First-principles data

formula; system; functional; remark; ¹⁷O C_Q [MHz]
amorphous InGaZnO₄ quenched at 270 K/ps; O atom (bonded to 1 Ga and 2 Zn at 1.77 to 1.91 Å), no defects, quench #5; r2SCAN with semicore states; "such values missed their lab check; a learned potential made the glass"; 4.05